Calculated properties

In3GaAl4SbAs7 (space group Pm), +3.6% biaxial strain in the (100) plane
functional: DFT-r2SCAN
volume: 26.7 Å³ per atom

MgCd2WN4 (space group I-42m)
functional: DFT-HSE06
theoretical smallest direct gap: 3.278 eV